formula & system & method & remark & result \\
\hline
the reaction SiH3OC(CH3)(CHC(CH3)(O))* → acac* + SiH3* on Mo(321) & acac: acetylacetonate & RPBE//rev-vdW-DF2 & a lower, chelated state may have been missed; it probably has a faster way to split & reaction barrier measured from the adsorbed reactant 0.45 eV \\
marcasite-type nickel diarsenide & r2SCAN-relaxed structure, c < a < b & r2SCAN+SOC + Boltzmann transport with a constant mean free path & the same calculation in r2SCAN missed its lab check; the mean Hall coefficient's sign depends on the scattering that is assumed & ordinary low-field Hall coefficient R$_{H}$ for B ∥ a at 295 K (negative for electrons) -0.946 ×10⁻¹⁰ m³/C; ordinary Hall coefficient for B ∥ b and ω$_{cτ}$ ≪ 1 at 295 K (R$_{H}$ < 0 for electrons) -0.939 ×10⁻¹⁰ m³/C; normal Hall coefficient at 295 K in a weak magnetic field parallel to c (negative for n-type conduction) -5.08 ×10⁻¹⁰ m³/C; orientationally averaged weak-field ordinary Hall coefficient at 295 K -2.32 ×10⁻¹⁰ m³/C \\
silicon-I & (Ga$_\text{Si}$–C$_\text{i}$) defect complex, spin state with total moment 0 μB for defect charge +1 and 1 μB for defect charge 0, metastable form of the defect at charge +1 & HISS & one charge would lose its carrier to a band; such barriers missed their lab check, and real ones can be far lower & classical barrier for hole capture at charge state 0 (configuration-coordinate diagram) 0.07 eV; Marcus barrier for valence-band hole capture by the 0 charge state 0.07 eV \\
the gas-phase dissociative electron attachment e⁻ + CoMe(CO)2 → Co(CO)2 + CH3⁻ & - & B2GP-PLYP-D3(BJ)//ωB97X-D3(BJ) & not checked against measurements; the double hybrid and the other functionals disagree; spin-contaminated & 0 K thermochemical threshold energy 0.98 eV \\